[r²SCAN+rVV10] β-ZrF4(100) with one added ZrF4 unit, reaction Zr* + 4 F* + 4 CH4(g) → Zr(CH3)4(g) + 4 HF(g) at the added Zr atom (originally bonded to 6 F), surface area of 1.54 nm² per cell (remark: this method missed its lab check on which materials etch): overall reaction energy per atom removed = 12.04 eV
[rev-vdW-DF2//r²SCAN+rVV10] NiCl2(10-14), reaction Ni* + 2 Cl* + PF3(g) → Ni vacancy + NiCl2(PF3)(g) at a top Ni atom (originally bonded to 5 Cl), surface area of 1.44 nm² per cell (remark: not checked against measurements; another spin state is close in energy; its electronic state is in doubt): overall reaction energy per atom removed = 2.12 eV
[ωB97M-V//r²SCAN+rVV10] BaF2(111), reaction Ba* + 2 F* + Sn(acac)2(g) → Ba vacancy + BaF(acac)(g) + SnF(acac)(g) at a top Ba atom (originally bonded to 7 F), surface area of 1.48 nm² per cell (remark: r2SCAN+rVV10 missed its lab check on which materials etch): overall reaction energy per atom removed = 5.67 eV
[ωB97M-V//r²SCAN+rVV10] fivefold site of ScF3(100), reaction Sc* + 3 F* + 2 SiCl4(g) → Sc vacancy + ScFCl2(g) + 2 SiFCl3(g) at a top Sc atom (originally bonded to 5 F), surface area of 1.62 nm² per cell (remark: r2SCAN+rVV10 missed its lab check on which materials etch; the vacancy's form may be peculiar to r2SCAN+rVV10): overall reaction energy per atom removed = 4.65 eV